Q: What does HSE06 hybrid DFT give for a Sb dopant on a Bi site (Sb_Bi) in cubic Bi2Pd intermetallic (Fm-3m) (1 in 16)?
A: The substitution energy is 0.00 eV.

Q: What does r2SCAN+D3(BJ)-ATM give for a neutral Kr interstitial in Sc6In2N (Fm-3m) (36-atom cell)?
A: The average DOS within approximately ±0.4 eV of the Fermi level is 0.787 states/eV per atom.